Computed values

formula; symmetry; case; theory; remark; conduction-band effective mass [mₑ]
BaMgAsH; P3m1; -; PBEsol; -; 0.28
TeO3; C2/m; -; HSE06+D3; -; 0.46
Sb2Se3S; Cm; -; r²SCAN+D3(BJ); doubtful; 0.34
Bi2SiO5; Cmc21; -; optB88-vdW; doubtful; 0.47
Ni3CdO7; R-3; -; r²SCAN; -; 1.42
Cu3Na3P2Se7S; P1; -; PBEsol+D3; -; 0.22
Al2GaIn2Sb5; I-4m2; -; r²SCAN; -; 0.06
Sb6S4Se2Te3; Cm; -; HLE17; -; 0.22
Y4N2STe2; C2/m; -; r²SCAN+D3(BJ); -; 0.63
V2HfO6; C2/m; -; HISS; -; 1.85
HgZnMg2Se2Te2; Amm2; -; HSE06; -; 0.13
AlScLa2O6; R-3; -; r²SCAN; doubtful; 2.66
SrI2; R-3m; isolated sheet, 1-layer-thick film; mBEEF; -; 0.65
TiZrAg2Y2S8; C2/m; -; SCAN; -; 0.42
AlLuMgO4; R3m; -; r²SCAN; -; 0.39
SnCs2Br3ClI2; Fmm2; -; M06-SX; -; 0.38
Bi2Sr2KRb; P4mm; -; PBEsol; -; 0.15
TlCaBr3; P21/m; -; HISS+SOC; -; 0.68
CdZnHgMgS4; Pm; -; r²SCAN; -; 0.16
HgFr2F2Cl2; I4/mmm; -; r²SCAN; -; 0.53
Ge4SSe2Te; Pm; -; LDA; -; 0.24
Sn2InSbTe5; Cmc21; sheet, 2 layers; r²SCAN+rVV10; -; 0.31
SnZrHf2S8; C2/m; -; r²SCAN+D3(BJ); -; 0.57
Al2SiSe; I-42d; -; PBEsol; -; 0.35
Li2ZnGeS4; Fmm2; -; PBEsol; doubtful: it relaxed to a cell whose proportions differ from the given one's by over 8%; 0.32
NaCN4H3O; Pmma; isolated sheet, 1-layer-thick film; r²SCAN+D3(BJ); doubtful; 1.13
Cd5STeSe3; Pm; -; r²SCAN; -; 0.10
AuKS3; C2/c; -; r²SCAN+D3(BJ)-ATM; -; 0.84
SbSeCl; R-3m; -; rVV10; -; 0.22
Sr4SeTe3; Cmmm; -; LAK; doubtful; 0.38
HgCd5Te6; P31m; -; vdW-DF-cx; -; 0.04
BiSc3Se4TeS; Cm; -; r²SCAN+rVV10; -; 1.00